DFT results

SiBr$_{2}$CH$_{3}$* → CH$_{3}$* + SiBr$_{2}$* on the Mo/Si-terminated tetragonal MoSi$_{2}$(110) surface by r2SCAN+rVV10//rev-vdW-DF2 (remark: not checked against measurements) → ΔE$_{rxn}$ (species adsorbed separately) 0.61 eV
CH$_{3}$NH$_{2}$* dissociation into CH$_{3}$* and NH$_{2}$* on the Al/Ru-terminated RuAl(110) surface by r2SCAN+rVV10//rev-vdW-DF2 (remark: not checked against measurements; the slab's lower magnetic state isn't used) → ΔE$_{rxn}$ (species adsorbed separately) -0.35 eV
the reaction SiCl2I* → SiCl2* + I* on Si-terminated Mo5Si3(110) by r2SCAN+rVV10//rev-vdW-DF2 (remark: not checked against measurements) → ΔE$_{rxn}$ (species adsorbed separately) -1.39 eV
β-Si3N4(10-10) with 4.5 NH2 and 4.5 NH per nm², etch step (*N)SiF3 + H2O(g) → *NH + SiF3(OH)(g) (H2O breaking the last Si-N back bond; once the site has reacted with 2 HF; the site also has a dative bond to *NH2), 1.32 nm² cell by HSE06-D3(BJ)//r2SCAN+rVV10 (remark: not checked against measurements; the by-product is still bonded) → final-state energy relative to the separated reactants (products still adsorbed) -1.02 eV, E$_{des}$ of the gaseous product 1.10 eV
uncovered Cu(111) surface, reaction W(CO)5* → W(CO)4* + CO* (further dissociation; following W(CO)6 → W(CO)5* + CO*; the grafted W is bonded to four Cu of the surface), A = 0.88 nm² per surface cell by RPBE//r2SCAN+rVV10 (remark: not checked against measurements) → reaction energy ΔE 0.57 eV
AlHCl$_{2}$(ads) → AlHCl(ads) + Cl(ads) on Al/Cu-terminated θ-CuAl$_{2}$(101) by RPBE//rev-vdW-DF2 (remark: this method puts whole depositions too far uphill) → ΔE$_{rxn}$ (species adsorbed separately) -0.10 eV
H$_{2}$O* → OH* + H* on Ir(211) precovered with 14.6 F/nm², in-plane cell area 1.09 nm² by rev-vdW-DF2 (remark: not checked against measurements; the layer rearranges into a lower form than its reference; the layer rearranges into a higher form than its reference, and a lower one may exist; the layer has a lower arrangement that the search missed) → ΔE$_{rxn}$ (species adsorbed separately) 1.83 eV
reaction SiClF$_{3}$* → SiF$_{3}$* + Cl* on Si-terminated ZrSi$_{2}$(021) (axes c < a < b) by rev-vdW-DF2 (remark: not checked against measurements) → ΔE$_{rxn}$ (species adsorbed separately) -1.51 eV
amorphous SiO$_{2}$ with 4.1 OH/nm², reaction O-H* + O-SbCl2* → (O)2SbCl* + HCl (later ligand exchange; following O-H* + SbCl3 → O-SbCl2* + HCl; the grafted Sb is bonded to one O of the surface), A = 1.45 nm² per surface cell by r2SCAN+rVV10 (remark: not checked against measurements; one patch of a glass that a learned potential made) → overall reaction energy, products separated 0.81 eV, ΔE$_{rxn}$ (adsorbed products, before desorption) 0.37 eV, ΔE$_{des}$ of the gaseous product 0.44 eV
LaF$_{3}$(0001) surface, ligand transfer F* + AlCl(CH3)2 → CH3* + AlFCl(CH3), which hands CH3 to a top La atom (originally bonded to 9 F; already with 2 CH3 in place of as many F), surface area of 1.33 nm² per cell by RPBE//r2SCAN+rVV10 (remark: not checked against measurements; the ligand ends on another atom) → net reaction energy including product desorption, relative to the separated reactants 1.16 eV, energy change on desorption of the gaseous product 0.87 eV
reaction HfH(cyclo[CCHCHCHCH])(NH)* → Hf(cyclo[CCHCHCHCH])(NH)* + H* on Hf/N-terminated HfN(100) by rev-vdW-DF2 (remark: this method puts whole depositions too far uphill) → ΔE$_{rxn}$ (species adsorbed separately) 0.96 eV
Si(100)-(2×1), with one Cl on each dimer atom, etch step Cl(g) → Cl (on its neighbour Si), with none of the surface's bonds parted (the first reaction of Cl• near the Si-Si back bond of (*O)(*Si)(*SiCl)SiCl; O inserted in one of its back bonds), 1.18 nm² cell by HSE06-D3(BJ)//r2SCAN+rVV10 (remark: not checked against measurements; a structure isn't fully relaxed; its electronic state is in doubt; without the halogen atom's spin-orbit coupling) → product energy with respect to the separated reactants -1.37 eV
reaction C2H6* → 2 CH3* on Sc/Si-terminated ScSi(010) (axes c < a < b) by r2SCAN+rVV10//rev-vdW-DF2 (remark: not checked against measurements) → ΔE$_{rxn}$ (species adsorbed separately) -0.15 eV
hydroxylated monoclinic HfO2(-111), with 2.3 terminal OH and 2.3 bridging OH per nm², reaction O-H* + MoOCl4 → O-MoOCl3* + HCl (first ligand exchange), 1.31 nm² cell by ωB97M-V//r2SCAN+rVV10 (remark: not checked against measurements; a surface atom is also pulled from its site) → energy of reaction from isolated reactants to isolated products, at the best site identified -2.09 eV
a-GeSe$_{2}$, reaction Se-Se + HCl → Se-Cl + H-Se of one molecule with one Se-Se bond, at one 2.44 Å bond picked as typical, with the attacked Se bonded to 1 Ge and 1 Se, and the leaving Se to 1 Ge and 1 Se at an angle of 93° to the bond by r2SCAN+rVV10 (remark: this method missed its lab check on reaction energies; a learned potential made the glass) → ΔE$_{rxn}$ (vs. free molecule + empty glass, negative = favourable) 0.65 eV
amorphous Si2N2O, reaction Si-O + CH3OH → Si-OCH3 + H-O of one molecule with one Si-O bond, at one 1.64 Å bond picked as typical, with the attacked Si bonded to 1 O and 3 N, and the leaving O to 2 Si at an angle of 128° to the bond by PBE0-D3(BJ) on r2SCAN+rVV10 geometries (remark: the same calculation in r2SCAN+rVV10 missed its lab check on reaction energies; a learned potential made the glass; other bonds change too; the attacked bond doesn't fully break) → ΔE$_{rxn}$ (vs. free molecule + empty glass, negative = favourable) 1.95 eV
step in which adsorbed CHCHCCHCHCHCC and adsorbed O react to give adsorbed CHCHCCCHCHCC and adsorbed OH on Rh(100) by rev-vdW-DF2 (remark: not checked against measurements) → ΔE$_{rxn}$ (species adsorbed separately) 0.21 eV
(10$\bar{1}$0) surface of ruthenium carrying 6.5 Cl per nm² on the terrace, etch step *RuO2 + *Cl → RuO2Cl(g) (the Ru is an adatom, and takes Cl from the terrace), surface area of 0.92 nm² per cell by r2SCAN+rVV10 (remark: not checked against measurements; its electronic state is in doubt; r2SCAN+rVV10's magnetism here may be an artefact; the open-shell product is less sure) → energy of reaction with the products at infinite separation 5.74 eV, energy change on desorption of the gaseous product 5.41 eV
SiH$_{3}$Cl* dissociating into SiH$_{2}$Cl* and H* on Ru/Si-terminated RuSi (CsCl type) (110) precovered with 2.1 trimethylenemethane per square nanometre, 0.97 nm² cell, tmm: trimethylenemethane by optB88-vdW//rev-vdW-DF2 (remark: not checked against measurements; it may split as it lands) → ΔE$_{rxn}$ (species adsorbed separately) -0.19 eV
uncovered Ti(0001) surface, reaction N2H4 → NHNH2* + H* (dissociative adsorption), A = 1.19 nm² per surface cell by r2SCAN+rVV10 (remark: not checked against measurements; r2SCAN+rVV10's magnetism here may be an artefact) → E$_{rxn}$ (product vs. separated reactants) -3.76 eV
AlH(CH$_{3}$)$_{2}$* → Al(CH$_{3}$)$_{2}$* + H* on Al-precovered Al/Co-terminated CoAl(110) (14.3 Al/nm²), in-plane cell area 0.91 nm² by RPBE//rev-vdW-DF2 (remark: this method puts whole depositions too far uphill; it may split as it lands; an adsorbed state may be short-lived) → ΔE$_{rxn}$ (species adsorbed separately) 0.09 eV
hydroxylated α-Al$_{2}$O$_{3}$(0001) (15.3 bridging OH nm⁻²), reaction O-H* + (O)2GaMe* → (O)3Ga* + CH4 (later ligand exchange; following O-H* + GaMe3 → O-GaMe2* + CH4 and then O-H* + O-GaMe2* → (O)2GaMe* + CH4; the grafted Ga is bonded to two O and one OH of the surface), in-plane supercell area of 1.37 nm² by r2SCAN+rVV10 (remark: not checked against measurements) → energy of the separated products relative to the initial state 0.56 eV, reaction energy to the adsorbed products, before desorption 0.37 eV, energy required to desorb the gaseous product 0.19 eV
otherwise H-covered Si(110), reaction Ga(CH3)2* + H* → GaCH3* + CH4(g) (elimination from an adsorbed fragment; the group's CH3 leaves with the other site's H) at two bonded surface atoms (Ge-Ga(CH3)2 and Ge-H), 1.25 nm² cell by HSE06-D3(BJ)//r2SCAN+rVV10 with a ωB97M-V cluster correction (remark: not checked against measurements) → energy of the separated products relative to the initial state 0.86 eV, reaction energy to the adsorbed products, before desorption 0.68 eV, energy required to desorb the gaseous product 0.18 eV
amorphous fluorinated silicon oxide (SiOF) with 7 at.% fluorine (simulation cell Si$_{36}$F$_{8}$O$_{68}$), reaction Si-O + H2S → Si-SH + H-O of one molecule with one Si-O bond, at one Si–O–Si linkage of 128°, 1.63 Å breaking bond selected for a low-energy final state, target Si bonded to 4 O, leaving O to 2 Si by rev-vdW-DF2 on r2SCAN+rVV10 geometries (remark: the same calculation in r2SCAN+rVV10 missed its lab check on reaction energies; the glass is a bond-switching model) → ΔE$_{rxn}$ (vs. free molecule + empty glass, negative = favourable) -0.01 eV
hydroxylated rutile SnO$_{2}$(110) with 4.7 terminal OH and 4.7 bridging OH per nm², reaction O-H* + SnMe(NMe2)3 → O-Sn(NMe2)3* + CH4 (first ligand exchange), A = 1.29 nm² per surface cell by RPBE//r2SCAN+rVV10 (remark: not checked against measurements; other bonds change too; sensitive to the slab's thickness) → overall reaction energy, from separated reactants to separated products -0.13 eV, reaction energy excluding product desorption (separated reactants to adsorbed products) 0.03 eV, ΔE$_{des}$ of the gaseous product -0.16 eV
the reaction AlH(hfac)* → Al(hfac)* + H* on Al/Cu-terminated η2-CuAl(001) (axes b < c < a), hfac: hexafluoroacetylacetonate by rev-vdW-DF2 (remark: this method puts whole depositions too far uphill) → ΔE$_{rxn}$ (species adsorbed separately) 0.57 eV
reaction Si2H6* → 2 SiH3* on Co/Si-terminated CoSi(100) precovered with 8.5 Cl per nm², in-plane cell area 1.17 nm² by optB88-vdW//rev-vdW-DF2 (remark: not checked against measurements; the surface itself rearranges; it may split as it lands) → ΔE$_{rxn}$ (species adsorbed separately) 0.77 eV
Ni(tmeda)Cl$_{2}$* + AlI$_{3}$* → Ni(tmeda)Cl* + AlClI$_{3}$* on the Al-terminated Ni$_{2}$Al$_{3}$(10$\bar{1}$1) surface, tmeda: tetramethylethylenediamine by RPBE//rev-vdW-DF2 (remark: this method puts whole depositions too far uphill; an adsorbate has partly split) → ΔE$_{rxn}$ (species adsorbed separately) 0.01 eV
elementary step *Al(CH$_{3}$CH(CH$_{2}$)CH$_{3}$) → *Al + *CH$_{3}$CH(CH$_{2}$)CH$_{3}$ on the Al termination of NiAl(100) by RPBE//rev-vdW-DF2 (remark: this method puts whole depositions too far uphill) → ΔE$_{rxn}$ (species adsorbed separately) 0.06 eV
SiH$_{2}$Cl$_{2}$(a) → SiHCl$_{2}$(a) + H(a) on Si-terminated CoSi$_{2}$(111) predosed to a coverage of 5.4 Co atoms/nm², in-plane cell area 1.12 nm² by RPBE//rev-vdW-DF2 (remark: not checked against measurements; an adsorbed state may be short-lived; it may split as it lands) → ΔE$_{rxn}$ (species adsorbed separately) -0.05 eV
3C-SiC(001)-2×1 with H on all other surface sites, reaction SiHCl(g) → SiHCl* (addition to dangling bonds; the Si atom bridges the two sites) at the two atoms of one dimer (bare Si and bare Si), A = 1.52 nm² per surface cell by HSE06-D3(BJ)//r2SCAN+rVV10 (remark: not checked against measurements; other bonds change too; the product isn't quite the equation's) → E$_{rxn}$ (product vs. separated reactants) -3.84 eV
surface step SiF$_{3}$N(CH$_{3}$)$_{2}$* → N(CH$_{3}$)$_{2}$* + SiF$_{3}$* on silicon/titanium-terminated C54-TiSi$_{2}$(131), cell axes a < b < c by rev-vdW-DF2 (remark: not checked against measurements) → ΔE$_{rxn}$ (species adsorbed separately) -0.80 eV